Calculated properties

According to HSE06-D3(BJ)//r2SCAN+rVV10, the reaction O-H* + V(NEtMe)4 → O-V(NEtMe)3* + HNEtMe (first ligand exchange) on hydroxylated α-cristobalite SiO2(101) with 4.9 single silanols per nm² (1.63 nm² surface cell) (remark: not checked against measurements) has an adsorption energy before reaction (negative if bound) of -1.08 eV and a reaction energy (from the separated reactants to the separated products, at the best site found) of -1.53 eV.